Calculated properties

Q: What does TPSS give for CaMgO2 (P4/mmm) (remark: doubtful: it includes the strain energy of another functional's geometry)?
A: The excess enthalpy over a mechanical mixture of Fm-3m CaO and Fm-3m MgO is 165.1 meV/atom.

Q: What does DFT (PBE) give for cubic calcium magnesium oxide (CaMg3O4) (Pm-3m) (remark: doubtful)?
A: The excess enthalpy over a mechanical mixture of Fm-3m CaO and Fm-3m MgO is 131.0 meV/atom.

Task: estimate the rigid-ion Morse (force field) result for Ca3MgO4 (Pm-3m) (remark: doubtful: the cell and its end members may not have kept one structure).
Answer: excess enthalpy over a mechanical mixture of Fm-3m CaO and Fm-3m MgO 96.83 meV/atom